| crystal | space group | observed | theory | result |
|---|---|---|---|---|
| BaSrCa2Sb2O | I4mm | - | r2SCAN+rVV10 | gap slope with pressure -52.4 meV/GPa; theoretical gap slope with log volume 2.40 eV; theoretical least direct gap slope with log volume 2.40 eV; hydrostatic bulk modulus 45.8 GPa |
| orthorhombic SiS2 | Ibam | - | r2SCAN+rVV10 | gap slope with pressure -171 meV/GPa; theoretical gap slope with log volume 2.09 eV; theoretical least direct gap slope with log volume 1.36 eV; hydrostatic bulk modulus 12.2 GPa |
| C8H12FNO4S | P-1 | - | r2SCAN+rVV10 | gap slope with pressure -37.7 meV/GPa; theoretical gap slope with log volume 0.47 eV; theoretical least direct gap slope with log volume 0.16 eV; hydrostatic bulk modulus 12.5 GPa |
| Mg6Se5S | C2/m | - | r²SCAN | gap slope with pressure 26.3 meV/GPa; theoretical gap slope with log volume -1.79 eV; theoretical least direct gap slope with log volume -2.24 eV; hydrostatic bulk modulus 68.0 GPa |
| Al3BC3 | P63cm | Al3BC3 (phase not stated): bulk modulus 123 GPa (ceramic) | r²SCAN | gap slope with pressure 2.5 meV/GPa; theoretical gap slope with log volume -0.40 eV; theoretical least direct gap slope with log volume -0.53 eV; hydrostatic bulk modulus 159 GPa |
| Sr3AlO4F | I4/mcm | - | r²SCAN | gap slope with pressure 89.8 meV/GPa; theoretical gap slope with log volume -8.98 eV; theoretical least direct gap slope with log volume -8.97 eV; hydrostatic bulk modulus 99.9 GPa |
| LaTaO4 | Pbca | - | r²SCAN | gap slope with pressure -28.0 meV/GPa; theoretical gap slope with log volume 4.26 eV; hydrostatic bulk modulus 152 GPa |
| EuI2 | Pnma | - | r2SCAN+rVV10 | gap slope with pressure -137 meV/GPa; theoretical gap slope with log volume 2.73 eV; theoretical least direct gap slope with log volume 2.73 eV; log moment slope with log volume 0.00; hydrostatic bulk modulus 20.0 GPa |
| CsVBr3 | P63/mmc | - | r2SCAN+U+rVV10 | gap slope with pressure -27.9 meV/GPa; theoretical gap slope with log volume 0.55 eV; theoretical least direct gap slope with log volume 0.55 eV; log moment slope with log volume 0.08; hydrostatic bulk modulus 19.6 GPa |
| C10H22O4 | P21/c | - | r2SCAN+rVV10 | gap slope with pressure 227 meV/GPa; theoretical gap slope with log volume -3.68 eV; hydrostatic bulk modulus 16.2 GPa |
| NH4CoPO4·H2O | Pnma | - | r2SCAN+U+rVV10 | gap slope with pressure -13.3 meV/GPa; theoretical gap slope with log volume 0.74 eV; theoretical least direct gap slope with log volume 0.68 eV; log moment slope with log volume 0.03; hydrostatic bulk modulus 55.9 GPa |
| NiSnF6 | R-3 | - | r2SCAN+U | gap slope with pressure 2.2 meV/GPa; theoretical gap slope with log volume -0.06 eV; theoretical least direct gap slope with log volume 0.21 eV; log moment slope with log volume -0.03; hydrostatic bulk modulus 26.2 GPa |
| MgIrF6 | R-3 | - | r²SCAN | gap slope with pressure 5.6 meV/GPa; theoretical gap slope with log volume -0.16 eV; theoretical least direct gap slope with log volume 0.28 eV; log moment slope with log volume 0.02; hydrostatic bulk modulus 28.6 GPa |
| LaAuO2 | R-3m | - | r²SCAN | gap slope with pressure -2.6 meV/GPa; theoretical gap slope with log volume 0.27 eV; theoretical least direct gap slope with log volume 1.27 eV; hydrostatic bulk modulus 104 GPa |
| dolerophanite (Cu2O(SO4)) | - | - | r²SCAN | gap slope with pressure 2.3 meV/GPa; theoretical gap slope with log volume -0.15 eV; theoretical least direct gap slope with log volume -0.17 eV; log moment slope with log volume 0.09; hydrostatic bulk modulus 67.2 GPa |
| SnI2 | C2/m | - | r2SCAN+rVV10 | gap slope with pressure -108 meV/GPa; theoretical gap slope with log volume 1.99 eV; theoretical least direct gap slope with log volume 0.74 eV; hydrostatic bulk modulus 18.5 GPa |
| K2Mn2O3 | P21/c | - | r2SCAN+U | gap slope with pressure 31.1 meV/GPa; theoretical gap slope with log volume -2.06 eV; theoretical least direct gap slope with log volume -2.56 eV; log moment slope with log volume 0.11; hydrostatic bulk modulus 66.2 GPa |
| Lu2Si2O7 | P21/c | - | r²SCAN | gap slope with pressure 23.5 meV/GPa; theoretical gap slope with log volume -3.57 eV; theoretical least direct gap slope with log volume -3.57 eV; hydrostatic bulk modulus 152 GPa |
| CdSb2O6 | P-31m | - | r²SCAN | gap slope with pressure 40.2 meV/GPa; theoretical gap slope with log volume -4.64 eV; theoretical least direct gap slope with log volume -4.11 eV; hydrostatic bulk modulus 115 GPa |
| NaC4N3 | P-1 | - | r²SCAN | gap slope with pressure 103 meV/GPa; theoretical gap slope with log volume -1.52 eV; theoretical least direct gap slope with log volume -1.31 eV; hydrostatic bulk modulus 14.7 GPa |
| Zn3BeS4 | I-42m | - | r²SCAN | gap slope with pressure 62.2 meV/GPa; theoretical gap slope with log volume -5.16 eV; theoretical least direct gap slope with log volume -5.16 eV; hydrostatic bulk modulus 83.0 GPa |
| usovite-type Ba2CaCuCr2F14 | - | - | r2SCAN+U | gap slope with pressure -35.5 meV/GPa; theoretical gap slope with log volume 2.16 eV; theoretical least direct gap slope with log volume 2.25 eV; log moment slope with log volume 0.04; hydrostatic bulk modulus 60.9 GPa |
| In4GeSb2Te | I-42m | - | r2SCAN+rVV10 | gap slope with pressure 116 meV/GPa; theoretical gap slope with log volume -5.26 eV; theoretical least direct gap slope with log volume -5.26 eV; hydrostatic bulk modulus 45.3 GPa |
| C10H10Cl4MnN2 | C2/c | - | r2SCAN+rVV10 | gap slope with pressure -9.5 meV/GPa; theoretical gap slope with log volume 0.24 eV; theoretical least direct gap slope with log volume 0.17 eV; log moment slope with log volume 0.03; hydrostatic bulk modulus 24.9 GPa |
| Ba2GaSbS5 | Pnma | - | r2SCAN+rVV10 | gap slope with pressure -74.1 meV/GPa; theoretical gap slope with log volume 2.49 eV; theoretical least direct gap slope with log volume 2.59 eV; hydrostatic bulk modulus 33.6 GPa |
| Ca2MgO3 | Immm | - | r²SCAN | gap slope with pressure -1.9 meV/GPa; theoretical gap slope with log volume 0.24 eV; hydrostatic bulk modulus 127 GPa |
| B2SO6 | Ibam | - | r²SCAN | gap slope with pressure 44.3 meV/GPa; theoretical gap slope with log volume -3.42 eV; theoretical least direct gap slope with log volume -3.42 eV; hydrostatic bulk modulus 77.1 GPa |
| K2MgPt2O6 | C2/m | - | r²SCAN | gap slope with pressure 35.2 meV/GPa; theoretical gap slope with log volume -3.14 eV; theoretical least direct gap slope with log volume -2.83 eV; hydrostatic bulk modulus 89.4 GPa |
| Rb3MnH5 | I4/mcm | - | r²SCAN | gap slope with pressure -132 meV/GPa; theoretical gap slope with log volume 1.91 eV; theoretical least direct gap slope with log volume 1.91 eV; log moment slope with log volume 0.06; hydrostatic bulk modulus 14.5 GPa |
| cubic CsMnF3 | Pm-3m | - | r2SCAN+U | gap slope with pressure 22.0 meV/GPa; theoretical gap slope with log volume -1.50 eV; theoretical least direct gap slope with log volume -1.76 eV; log moment slope with log volume 0.07; hydrostatic bulk modulus 68.1 GPa |
| Sc2Ni2BiSb | Pm | - | r²SCAN | gap slope with pressure 3.2 meV/GPa; theoretical gap slope with log volume -0.34 eV; theoretical least direct gap slope with log volume -0.34 eV; hydrostatic bulk modulus 106 GPa |
| Ba3SeS2 | C2/c | - | r2SCAN+rVV10 | gap slope with pressure -36.1 meV/GPa; theoretical gap slope with log volume 1.60 eV; theoretical least direct gap slope with log volume 2.06 eV; hydrostatic bulk modulus 44.4 GPa |